Computed values

Crystal, Symmetry, System, Functional, Remark, Result
magnesium silicon arsenide (MgSiAs2), "Pna21, orthorhombic", -, r2SCAN+D3(BJ), -, mean electronic dielectric constant ε_∞ 8.591; long-wavelength index of refraction (isotropic average) 2.931
Ga2Au3, "P-3m1, trigonal", -, HSE, without LO-TO splitting, ω_max(Γ) 170 cm-1
ordered Cs0.5K0.5CdCl2Br, "I4/mmm, tetragonal", -, GAM, -, incompressibility 27 GPa
ScSr2O3H, "I4mm, tetragonal", -, MACE-MPA-0 (machine-learned potential), without LO-TO splitting, ω_max(Γ) 990 cm-1
vanadium(IV) telluride (VTe2), "P63mc, hexagonal", -, HSE06+D3(BJ), -, computed VBM–CBM gap 0.00 eV
ordered LiTa0.5Nb2.5O8, "P1, triclinic", -, GGA-PBEsol, -, wavenumber of the lowest-lying optical phonon at the Brillouin zone centre (negative if imaginary) 67.75 cm-1; mean electronic dielectric constant ε_∞ 5.653; long-wavelength index of refraction (isotropic average) 2.378
InEr3O, "Pm-3m, cubic", -, r²SCAN, -, ΔH_f -1.84 eV/atom
KAl2NbO6, R3, -, r2SCAN+D3(BJ), -, electron effective mass m* 2.04 m₀
Al4FeMn3, "P4/mmm, tetragonal", "+3% biaxial strain in the (110) plane, other dimensions held", r²SCAN, doubtful: the cell isn't fully relaxed, net magnetic moment μ 1.39 μB per atom
MgIrCu2, "P4/mmm, tetragonal", -, GGA-PBEsol, -, Debye temperature (elastic) 346.3 K
Sc2SSe2, "Immm, orthorhombic", -, GGA-PBEsol, -, incompressibility 54 GPa
ordered Ta4CoSi0.5Ge0.5, "P422, tetragonal", -, LDA, -, "near-Fermi-level density of states (DOS, window half-width ≈ 0.4 eV) 0.821 states/eV per atom; energy of mixing ΔE_mix (reference states: Ta4CoSi and Ta4CoGe, both in space group I422) -2.613 meV/atom"
InScFr2I6, "Fm-3m, cubic", on the lattice of Fr2YInI6, GGA-PBEsol, -, mean electronic dielectric constant ε_∞ 4.652; long-wavelength index of refraction (isotropic average) 2.157; optical birefringence (extraordinary minus ordinary) 0.000
HgCs2Se, "Fm-3m, cubic", -, HSE, -, ΔH_f -0.83 eV/atom
ordered PbSbO2Br0.5Cl0.5, "Amm2, orthorhombic", -, BEEF-vdW, -, atomic volume 20.7 Å³ per atom
In2AlGaS6, P1, -, GGA-PBEsol, without LO-TO splitting, ω_max(Γ) 479 cm-1